Simulation summary

At the r2SCAN ΔSCF on r2SCAN+rVV10 geometries level, a C atom (in a molecule with no bond to the surface; bonded to 2 H, N and C; one of 4 alike) of intact adsorbed Zr(NEtMe)4 on amorphous SiO2 with 4.1 Si-CH3 per nm² (coverage 0.69 per nm²) (remark: its lab check passed, but had no case like this; one small patch, and a learned potential made the glass) shows a core-level C 1s binding energy (from the vacuum level of the adsorbate-free surface, calibrated to one measured line) of 290.02 eV.

According to rev-vdW-DF2//r2SCAN+rVV10, benzene adsorbed on hydroxylated anatase TiO2(001), with 4.7 terminal OH per nm² (coverage 0.78 per nm², intact) (remark: not checked against measurements; the real surface's reconstruction is left out) has an adsorption energy (negative if bound) of -0.47 eV.

At the rev-vdW-DF2 level, an ordered monolayer of the phosphonic acid C6H7O3P (R-PO(OH)2 → RPO3* + H2, R = phenyl) on clean TiN(100) surface (packing density 3.2 molecules/nm², 2 per supercell) (remark: this kind of calculation missed its lab check; such changes were mostly too negative) shows a change in work function on coating of 0.57 eV.

At the harmonic transition-state theory on RPBE//rev-vdW-DF2 level, the reaction Ni(CH2CHCH2)2* + H* → Ni(CH2CHCH2)* + CH3CHCH2* on the Ni(111) surface (remark: the saddle is only one stage's, and another may be higher; DFT didn't follow the whole path) shows a log10 of the forward rate constant in s⁻¹ (200 °C, per site at unit coverages) of 1.6, a log10 of the forward rate constant in s⁻¹ (300 °C, per site at unit coverages) of 3.7, a log10 of the forward rate constant in s⁻¹ (400 °C, per site at unit coverages) of 5.2 and a log10 of the backward rate constant in s⁻¹ (300 °C, per site at unit coverages) of -1.8.